SbSiTe₄ (P1̄, No. 2) | r2SCAN+rVV10 | crystal density: 5.36 g/cm3 | energy relative to competing phases: 75 meV atom⁻¹ | E$_{coh}$: 2.98 eV per atom
YCr (Pbcm) | r²SCAN | V/N: 23.6 Å^3/atom
Cs$_{4}$CuGaPo$_{4}$ (I222) | HSE | computed E$_{g}$ (direct): 1.77 eV
Rh$_{2}$FeAl (Fm$\bar{3}$m) | r²SCAN | crystal density: 8.99 g/cm3 | energy relative to competing phases: -10 meV atom⁻¹ | E$_{coh}$: 5.51 eV per atom | density of states at the Fermi level: 0.95 per eV per atom
Co$_{3}$B$_{2}$ (Cmmm) | r²SCAN | E$_{f}$: -0.08 eV per atom
Ni$_{3}$PdSb$_{3}$ (R$\bar{3}$m) | r²SCAN | crystal density: 9.01 g/cm3 | energy relative to competing phases: 21 meV atom⁻¹ | E$_{coh}$: 3.93 eV per atom | density of states at the Fermi level: 0.52 per eV per atom
Mn$_{6}$Sn (C2/m) | r²SCAN | crystal density: 6.72 g/cm3 | energy relative to competing phases: 17 meV atom⁻¹ | E$_{coh}$: 3.25 eV per atom | density of states at the Fermi level: 0.57 per eV per atom
TiSbTe$_{4}$ (P$\bar{3}$) | r2SCAN+rVV10 | magnetic moment per atom: 0.00 Bohr magnetons per atom